Computed values

| Formula | Functional | Remark | Result |
|---|---|---|---|
| one N atom on free-standing graphene with a six-atom hole (one ring) whose 6 rim atoms are replaced by O | rev-vdW-DF2 on r2SCAN+rVV10 geometries | r2SCAN+rVV10 missed the one such barrier measured; bonds of the sheet break open; partly strain, at r2SCAN+rVV10's lattice constant | energy of the penetration transition state with respect to the isolated atom -1.92 eV; transition-state energy for passing through the sheet, relative to ½ N2 3.19 eV; energy at the transition state for passing through, with respect to adsorption on the pristine sheet -1.14 eV |
| one Zr atom on free-standing monolayer 1T-PtS2 with one S vacancy in the upper face | RPBE on r2SCAN+rVV10 geometries | the same calculation in r2SCAN+rVV10 missed its lab check | transition-state energy relative to the isolated atom, for passage through the sheet -3.76 eV; relative energy of the pass-through transition state (zero: adatom on pristine sheet) 1.06 eV |